First-principles data

Hg<sub>2</sub>Be<sub>2</sub>S<sub>3</sub>Se (P3m1, no. 156) | SevenNet-l3i5 (machine-learned potential) | Voigt–Reuss–Hill shear modulus 21.19 GPa | aggregate Young's modulus Y (VRH) 56.83 GPa | C11 76.75 GPa | C12 42.25 GPa | C13 43.42 GPa | C33 145.0 GPa
ZrPt3Si3Ge (Pm), -1% biaxial strain in the (001) plane | PET-OMAD-S (machine-learned potential) | ΔE vs. the undeformed cell 2.427 meV per atom | average in-plane stress (σ<sub>xx</sub> + σ<sub>yy</sub>)/2 (tensile > 0) -2.486 GPa
Ba<sub>3</sub>Ti<sub>2</sub>SnO<sub>9</sub> (Amm2, no. 38) | HSEsol | calculated E<sub>g</sub> (direct) 3.833 eV
GaAl<sub>2</sub>As<sub>3</sub> (P3m1, no. 156), +0.5% (0001) biaxial strain | revPBE+D3(BJ) | atomic volume 22.6 Å^3/atom
ScTaO<sub>4</sub> (P-4m2, no. 115), external pressure of 3 GPa | PBEsol | dilatation ΔV/V -1.473 %
AlGa2N3 (Cc), -1.5% uniaxial strain along [100] | PBEsol | electron effective mass m* 0.22 m₀
ordered Hf<sub>0.5</sub>Zr<sub>0.5</sub>O<sub>2</sub> (P-4m2, no. 115), +3.6% [001]/[110] shear strain | PBEsol | min. optical phonon freq. at Γ (imag. as negative) 102.2 cm⁻¹ | ε<sub>∞</sub> (isotropic average) 5.353
HfSiO<sub>4</sub> (R-3m, no. 166), -0.75% (0001) biaxial strain | PBE | length of lattice vector a 5.800 Å | lattice parameter c 28.64 Å | mass density 3.231 g/cm³ | mean nearest-neighbor separation 1.703 Å | shortest O–X distance (X in the first shell) 1.621 Å | longest O–neighbour distance in the first coordination sphere 1.946 Å [experiment: unstrained HfSiO4 (hafnon, zircon type, I41/amd): density = 7 g/cm³]